First-principles data

crystal; case; theory; lowest Wiberg bond order from Ti to Cl; highest Wiberg bond order from Ti to Cl; Wiberg bond order from Ti to hydroxide; lowest Wiberg bond order from Ti to water; highest Wiberg bond order from Ti to water
water-solvated [TiCl3(OH)(H2O)2] complex; distorted octahedral, singlet; ωB97M-V/SMD//B3LYP-D4 with no outer waters; 0.74; 0.93; 1.22; 0.28; 0.29